DFT results

[PBE+D4] In4P2AsSb in Pmm2, +2.25% uniaxial strain along [010]: calculated E_g = 0.00 eV
[GW (G0W0@LDA)] AlBN2 in P-6m2, at 4 GPa: calculated E_g = 3.26 eV
[DFT (r2SCAN)] Al2CaO6Sr in P4/mmm, +1.5% uniaxial strain along [001], other dimensions held: electronic DOS in a window of about ±0.2 eV centered on the Fermi energy = 0.614 states/eV per atom
[MACE-MPA-0 (machine-learned potential)] Ga2InSb3 in R3 (remark: without LO-TO splitting): highest optical phonon frequency at Γ = 200 cm-1
[DFT-PBEsol] Co in Fm-3m: total magnetic moment per atom = 1.67 μB/atom [experimental value: saturation moment per atom = 1.7 μB (close-packed cubic)]
[PET-MAD-S 1.6 (machine-learned potential)] PbSe2Sn in R-3m, -2.4% biaxial strain in the (10-10) plane: volume = 27.9 Å^3/atom
[DFT-PBE] Si8TaW3 in I4/mmm, +2% uniaxial strain along [001]: electronic DOS in a window of about ±0.4 eV centered on the Fermi energy = 0.238 states/eV per atom, strain energy per atom = 7.327 meV/atom, uniaxial stress (+ tensile, − compressive) = 8.331 GPa
[DFT (r2SCAN)] CuO2Sn, 2D slab, +2.4% biaxial strain in its plane (remark: without LO-TO splitting): highest optical phonon frequency at Γ = 510 cm-1
[DFT-PBE] GeN8Si5 in Pm, -3.6% biaxial strain in the (001) plane: calculated minimum direct energy gap = 4.113 eV
[DFT-PBEsol] As2Cu3I2Ta in Cmm2, -0.75% biaxial strain in the (010) plane: calculated minimum direct energy gap = 0.753 eV
[MACE-MPA-0 (machine-learned potential)] S2Zr, 2D slab, +1.2% uniaxial strain in its plane, at right angles to a shortest lattice vector: strain energy per atom = 1.214 meV/atom, uniaxial stress as force per unit width (positive for tension) = 0.815 N/m
[PBE+U] Rb2NiZn3F10 in P-1: volume = 15.6 Å^3/atom
[DFT-PBE] IIn, 2D slab: mean distance to the closest neighbouring atom = 3.243 angstrom, distance between the outermost atomic planes = 3.441 angstrom, cell parameter a = 4.954 angstrom, average I-site bond length (5 nearest neighbors) = 3.456 angstrom
[DFT-PBE] C, sheet, +1.2% biaxial strain in its plane (remark: doubtful): work function Φ = 4.34 eV
[DFT (r2SCAN)] MgZn in Fd-3m: lowest q = 0 optical phonon frequency ν_opt (minus sign if imaginary) = 107.5 cm-1
[PW91] CrN in I4/mmm, -2.4% biaxial strain in the (001) plane: total magnetic moment per atom = 0.00 μB/atom